First-principles data

crystal & system & method & result \\
\hline
aqueous-phase [Ga(CH$_{2}$N$_{5}$)(CH$_{3}$N$_{5}$)(OH)$_{2}$(H$_{2}$O)] & trigonal bipyramidal, singlet, ligand bound by 2 ring N, protonated at ring N; ligand, in any protonation state: 5-aminotetrazolate & ωB97M-V/SMD//B3LYP-D4 with no outer waters & highest occupied orbital eigenvalue ε$_{H}$ -9.323 eV; lowest unoccupied MO energy (orbital may be spatially diffuse) 0.629 eV; implicit solvation energy -185.2 kJ mol⁻¹; molecular dipole moment 9.69 D \\
[Au(C$_{2}$H$_{4}$NO$_{2}$)(OH)]⁻(aq) & linear, singlet, ligand bound by 1 amine N; ligand, in any protonation state: glycinate & ωB97M-V/SMD//B3LYP-D4 with no outer waters & highest occupied orbital eigenvalue ε$_{H}$ -9.306 eV; lowest unoccupied MO energy (orbital may be spatially diffuse) 1.042 eV; implicit solvation energy -313.7 kJ mol⁻¹; electric dipole moment μ (centre-of-mass origin) 13.00 D \\
[TiO(C$_{6}$H$_{4}$NO$_{2}$)(OH)$_{3}$]2- (solvent: water) & distorted octahedral, singlet, ligand bound by 1 carboxyl O and 1 ring N; ligand, in any protonation state: picolinate & ωB97M-V/SMD//B3LYP-D4 with no outer waters & highest occupied orbital eigenvalue ε$_{H}$ -9.644 eV; lowest unoccupied MO energy (orbital may be spatially diffuse) 0.566 eV; implicit solvation energy -893.7 kJ mol⁻¹; electric dipole moment μ (centre-of-mass origin) 17.97 D \\
aqueous-phase [RuO$_{2}$(C$_{2}$H$_{3}$O$_{2}$)(OH)(H$_{2}$O)] & trigonal bipyramidal, triplet, ligand bound by 1 carboxyl O; ligand, in any protonation state: acetate & ωB97M-V/SMD//B3LYP-D4 with no outer waters & highest occupied orbital eigenvalue ε$_{H}$ -10.297 eV; lowest unoccupied MO energy (orbital may be spatially diffuse) -2.124 eV; implicit solvation energy -83.5 kJ mol⁻¹; molecular dipole moment 4.77 D \\
aqueous [VO(NH3)(OH)(H2O)3]⁺ & distorted octahedral, doublet & ωB97M-V/SMD//B3LYP-D4 with no outer waters & highest occupied orbital eigenvalue ε$_{H}$ -9.831 eV; lowest unoccupied MO energy (orbital may be spatially diffuse) 0.482 eV; implicit solvation energy -366.0 kJ mol⁻¹; electric dipole moment μ (centre-of-mass origin) 11.53 D \\
[Co(NO$_{3}$)$_{2}$(H$_{2}$O)$_{4}$]+ (solvent: water) & octahedral, singlet, ligand bound by 2 O; ligand, in any protonation state: nitrate & ωB97M-V/SMD//B3LYP-D4 with no outer waters & highest occupied orbital eigenvalue ε$_{H}$ -11.260 eV; lowest unoccupied MO energy (orbital may be spatially diffuse) -1.318 eV; implicit solvation energy -416.5 kJ mol⁻¹; electric dipole moment μ (centre-of-mass origin) 18.98 D \\
aqueous-phase [Cd(C$_{6}$H$_{6}$O$_{7}$)(H$_{2}$O)$_{3}$] & distorted octahedral, singlet, ligand bound by 1 alcohol OH and 2 carboxyl O, protonated at carboxyl O and coordinated alcohol O; ligand, in any protonation state: citrate & ωB97M-V/SMD//B3LYP-D4 with no outer waters & highest occupied orbital eigenvalue ε$_{H}$ -9.926 eV; lowest unoccupied MO energy (orbital may be spatially diffuse) 0.412 eV; implicit solvation energy -340.6 kJ mol⁻¹; molecular dipole moment 30.56 D \\
[Hf(C$_{6}$H$_{5}$O$_{3}$)(OH)$_{5}$]2- (solvent: water) & octahedral, singlet, ligand bound by 1 phenolic O; ligand, in any protonation state: maltolate & ωB97M-V/SMD//B3LYP-D4 with no outer waters & highest occupied orbital eigenvalue ε$_{H}$ -8.078 eV; lowest unoccupied MO energy (orbital may be spatially diffuse) 0.902 eV; implicit solvation energy -881.6 kJ mol⁻¹; electric dipole moment μ (centre-of-mass origin) 16.65 D \\
aqueous [Bi(CH3N5)2(OH)2(H2O)]⁺ & roughly square pyramidal, singlet, ligand bound by 2 ring N, protonated at ring N ×2; ligand, in any protonation state: 5-aminotetrazolate & ωB97M-V/SMD//B3LYP-D4 with no outer waters & highest occupied orbital eigenvalue ε$_{H}$ -9.496 eV; lowest unoccupied MO energy (orbital may be spatially diffuse) 0.632 eV; implicit solvation energy -318.1 kJ mol⁻¹; electric dipole moment μ (centre-of-mass origin) 5.63 D \\
[Au(C$_{2}$H$_{3}$O$_{2}$)(OH)]⁻(aq) & linear, singlet, ligand bound by 1 carboxyl O; ligand, in any protonation state: acetate & ωB97M-V/SMD//B3LYP-D4 with no outer waters & highest occupied orbital eigenvalue ε$_{H}$ -9.143 eV; lowest unoccupied MO energy (orbital may be spatially diffuse) 1.060 eV; implicit solvation energy -255.3 kJ mol⁻¹; electric dipole moment μ (centre-of-mass origin) 5.67 D \\
aqueous [Co(C5H7O2)2(H2O)2] & octahedral, quartet, ligand bound by 4 carbonyl O; ligand, in any protonation state: acetylacetonate & ωB97M-V/SMD//B3LYP-D4 with no outer waters & highest occupied orbital eigenvalue ε$_{H}$ -8.558 eV; lowest unoccupied MO energy (orbital may be spatially diffuse) 0.702 eV; implicit solvation energy -91.0 kJ mol⁻¹; molecular dipole moment 4.32 D \\
aqueous-phase [Ru(C$_{2}$H$_{6}$O$_{7}$P$_{2}$)(H$_{2}$O)$_{4}$] & octahedral, singlet, ligand bound by 2 phosphoryl O, protonated at alcohol O and phosphoryl O ×2; ligand, in any protonation state: 1-hydroxyethane-1,1-diphosphonate & ωB97M-V/SMD//B3LYP-D4 with no outer waters & highest occupied orbital eigenvalue ε$_{H}$ -7.872 eV; lowest unoccupied MO energy (orbital may be spatially diffuse) 0.601 eV; implicit solvation energy -191.9 kJ mol⁻¹; molecular dipole moment 12.32 D \\